m-HfO$_2$, defect pair of a Sr dopant on a Hf site and a C dopant on an O site, in its lowest form at each charge / HSE06 (remark: the pair may not be bound; the supercell may bias an open shell's anisotropy; its two charges lie on unlike sites or axes; a charge isn't stable at this strain; not checked against measurements) / ε(-2/-3) − E$_{VBM}$ at +2% biaxial (001) strain: 3.732 eV